Simulation summary

Within r²SCAN+U, MnIr₂O₅ (No. 31) is found to have a largest local moment of 4.26 Bohr magnetons, a volume magnetization μ0M of 0.00 T, an absolute spin polarisation at the Fermi level of 0.00 % and an energy by which FM order is favored over the best competing order of -58 meV per magnetic atom.
Within r²SCAN+U, Ni₂WO₄(O₂) (No. 7) is found to have a largest local moment of 1.71 Bohr magnetons, a volume magnetization μ0M of 0.00 T and an energy by which FM order is favored over the best competing order of -13 meV per magnetic atom.